Simulation summary

Crystal	System	Theory	Remark	Result
reaction (CH3)2NNH2* → N(CH3)2* + NH2* on Ir(111) precovered with 1.9 hfac per nm²	1.61 nm² cell, hfac: hexafluoroacetylacetonate	rev-vdW-DF2	this method missed its lab check on clean surfaces' barriers; any barrier to entering the layer is left out	energy of the activated complex relative to the reactant in the gas phase -1.86 eV
the reaction MoCp2Cl2* → MoCp2Cl* + Cl* on Mo(110) precovered with 9.1 NH per nm²	1.75 nm² cell	RPBE//rev-vdW-DF2	the layer has a lower arrangement that the search missed; the layer rearranges into a higher form than its reference, and a lower one may exist; any barrier to entering the layer is left out	energy of the activated complex relative to the reactant in the gas phase 0.43 eV
splitting of Co(CO)₃(NO)* into Co(CO)₃* and NO* on the silicon-terminated (111) face of CoSi₂ already carrying 8.1 adsorbed hydrogen atoms per square nanometer	periodic surface cell of 1.12 square nanometres	rev-vdW-DF2	this method missed its lab check on clean surfaces' barriers; counts from the reactant's rearranged layer; the top may be too high, as its layer is in a higher form than the reactant's; any barrier to entering the layer is left out; DFT didn't follow the whole path	energy of the activated complex relative to the reactant in the gas phase -0.07 eV
breakdown of Ru(CO)₅* into Ru(CO)₄* and CO* on an Ru(0001) surface carrying a preadsorbed H layer of 7.5 atoms per nm²	periodic surface cell of 1.59 square nanometres	rev-vdW-DF2	this method missed its lab check on clean surfaces' barriers	energy of the activated complex relative to the reactant in the gas phase -4.15 eV; coverage-induced shift of the transition-state energy from its clean-surface value, both relative to the gas phase 0.36 eV
the reaction Al(CH3)2Cl* → Al(CH3)2* + Cl* on Al/Ni-terminated NiAl(110) precovered with 8.5 CO per nm²	0.94 nm² cell	RPBE//rev-vdW-DF2	the saddle has no imaginary mode on a rigid slab; any barrier to entering the layer is left out	energy of the activated complex relative to the reactant in the gas phase 1.22 eV
Si₂H₆(ads) → SiH₃SiH₂(ads) + H(ads) on HfSi(210) (Si termination, b < c < a setting)	-	RPBE//rev-vdW-DF2	-	energy of the activated complex relative to the reactant in the gas phase -0.51 eV
the reaction SiH2I2* → SiHI2* + H* on Si-terminated tetragonal WSi2(112) precovered with 5.6 I per nm²	1.24 nm² cell	rev-vdW-DF2	this method missed its lab check on clean surfaces' barriers; the layer has a lower arrangement that the search missed; the barrier may be too high, as the path starts above the reactants' lowest state; the surface itself rearranges; the layer rearranges into a higher form than its reference, and a lower one may exist; may include a further rebuilding of the surface; a lower path, on which other bonds change too, may exist	energy of the activated complex relative to the reactant in the gas phase 1.82 eV
elementary step SiHCl₃* → SiCl₃* + H* on CoSi(100) (Co/Si termination) precovered with 1.9 ethylcyclopentadienyl (EtCp) per nm²	periodic surface cell of 1.56 square nanometres	rev-vdW-DF2	this method missed its lab check on clean surfaces' barriers; any barrier to entering the layer is left out	energy of the activated complex relative to the reactant in the gas phase -0.15 eV
splitting of Al(C₂H₅)₃* into Al(C₂H₅)₂* and C₂H₅* on the aluminum-terminated (100) face of RuAl already carrying 11.2 adsorbed fluorine atoms per square nanometer	periodic surface cell of 1.07 square nanometres	RPBE//rev-vdW-DF2	the layer rearranges into a higher form than its reference, and a lower one may exist; any barrier to entering the layer is left out	energy of the activated complex relative to the reactant in the gas phase -0.11 eV
formation of CH₂CH₂I* and H* from CH₃CH₂I* on the Rh(111) slab with EtCp preadsorbed at a surface density of 1.9 nm⁻²	periodic surface cell of 1.57 square nanometres	r²SCAN+rVV10//rev-vdW-DF2	the same calculation in rev-vdW-DF2 missed its lab check on clean surfaces' barriers; the barrier may be too high, as the path starts above the reactants' lowest state; any barrier to entering the layer is left out; only an estimate, as no saddle converged; the slab's lower magnetic state isn't used; a reactant or product has no intact minimum; further bonds break past the saddle	energy of the activated complex relative to the reactant in the gas phase -0.36 eV
elementary step SiCl₄* → SiCl₃* + Cl* on NbSi₂(10-12) (Si termination) with CH₃O pre-adsorbed at 3.9 per nm²	periodic surface cell of 1.53 square nanometres	RPBE//rev-vdW-DF2	-	energy of the activated complex relative to the reactant in the gas phase 1.40 eV; coverage-induced shift of the transition-state energy from its clean-surface value, both relative to the gas phase 0.41 eV
the reaction IrCl(CO)3* → Ir(CO)3* + Cl* on Al/Ir-terminated IrAl(110) precovered with 3.9 C2H5 per nm²	1.02 nm² cell	RPBE//rev-vdW-DF2	the saddle has no imaginary mode on a rigid slab; any barrier to entering the layer is left out	energy of the activated complex relative to the reactant in the gas phase -0.02 eV
the reaction SiH3N(CH3)2* → SiH2N(CH3)2* + H* on Ni-terminated δ-Ni2Si(100) (axes b < a < c) precovered with 3.8 N(CH3)2 per nm²	1.05 nm² cell	RPBE//rev-vdW-DF2	the surface itself rearranges; the layer rearranges into a higher form than its reference, and a lower one may exist	energy of the activated complex relative to the reactant in the gas phase 0.50 eV; coverage-induced shift of the transition-state energy from its clean-surface value, both relative to the gas phase 1.57 eV
SiH₃Cl* → SiH₂Cl* + H* reaction on dmap-precovered (1.9 dmap/nm²) NiSi(111) with Ni/Si termination	1.54 nm² cell, dmap: 1-dimethylamino-2-propoxide	RPBE//rev-vdW-DF2	the layer has a lower arrangement that the search missed	energy of the activated complex relative to the reactant in the gas phase 0.58 eV
the reaction AlI3* → AlI2* + I* on Al/Sc-terminated Al3Sc(111) precovered with 16.4 Al per nm²	1.16 nm² cell	r²SCAN+rVV10//rev-vdW-DF2	the same calculation in rev-vdW-DF2 missed its lab check on clean surfaces' barriers; the surface itself rearranges; counts from the reactant's rearranged layer	energy of the activated complex relative to the reactant in the gas phase -2.00 eV; coverage-induced shift of the transition-state energy from its clean-surface value, both relative to the gas phase 0.35 eV
reaction Al(C2H5)3* → Al(C2H5)2* + C2H5* on Al-terminated γ-TiAl(110) precovered with 2.9 CH3CH(CH3)O per nm²	periodic surface cell of 1.37 square nanometres	RPBE//rev-vdW-DF2	the saddle has no imaginary mode on a rigid slab; any barrier to entering the layer is left out	energy of the activated complex relative to the reactant in the gas phase 1.40 eV